According to DFT (PBEsol), thortveitite-type Cd₂As₂O₇ has a ⟨d⟩ from the Cd site to its 4 NNs of 2.257 angstrom. At the DFT (PBE) level, FeSi-type RuSi (P213) shows a bulk modulus K of 208 GPa.